Computed values

Within r2SCAN+rVV10, an O atom (bonded to C; 4.2 Å above the adsorbate-free surface's top heavy atom; one of 3 alike) of intact adsorbed Mo(CO)6 on bare Si(100) p(2×2) surface with tilted dimers (coverage 0.85 × 10¹⁴ cm⁻²) (remark: at best metastable, as a reacted form is lower) is found to have a r(O-C) of 1.14 Å.

An O atom (in C6MoO6; bonded to C, and to Si of the surface) of reacted Mo(CO)6 (turned into C6H2MoNO6 (with NH2 from the slab, on Si)) on amorphous Si3N4 with 4.3 NH2 and 4.3 NH per nm² (coverage 0.86 per nm²) was studied in r2SCAN+rVV10 (remark: one small patch, and a learned potential made the glass; the surface is metastable, as it has a lower form; other products may be lower), where its r(O-C) equals 1.34 Å, its bond length between adsorbate O and surface Si equals 1.67 Å and its Δz above the uppermost heavy atom of the adsorbate-free surface equals -0.9 Å.

An O atom (bonded to C, and to 2 W of the surface) of intact adsorbed CO2 on bare W(110) (coverage 0.88 per nm²) was studied in r2SCAN+rVV10 (remark: at best metastable, as a reacted form is lower), where its r(O-C) equals 1.39 Å, its closest O–W contact distance to the surface equals 2.11 Å, its length of the longest bond from oxygen to surface tungsten equals 2.26 Å and its Δz above the uppermost heavy atom of the adsorbate-free surface equals 1.7 Å.

Within r2SCAN+rVV10, an O atom (in C2H6HfO2; bonded to C and Hf; accepting an H bond from O; one of 2 alike) of the adsorbed product of the step O-H* + O-Hf(OMe)3* → (O)2Hf(OMe)2* + MeOH (earlier: Hf(OMe)4 monomer binds at O-H and loses OMe as MeOH) on amorphous SiO2 with 4.1 OH groups/nm² (coverage 0.69 × 10¹⁴ cm⁻²) (remark: one small patch, and a learned potential made the glass; the surface is metastable, as it has a lower form; the product may have lower forms) is found to have a r(O-C) of 1.41 Å, a r(O-Hf) of 2.01 Å, a H···A contact length of the accepted hydrogen bond (D = O) of 1.66 Å and a Δz above the uppermost heavy atom of the adsorbate-free surface of 0.7 Å.